DFT results

Ir2MnGa (space group Fm-3m), (110) surface
functional: r2SCAN meta-GGA
WF: 4.92 eV

LaRuSn2(170) (space group No. 63)
functional: r2SCAN meta-GGA
WF: 3.38 eV

CuPt3Y2(11-23) (space group No. 166)
functional: r2SCAN meta-GGA
WF: 3.60 eV

Al7Cu(110) (space group No. 225)
functional: r2SCAN meta-GGA
WF: 4.11 eV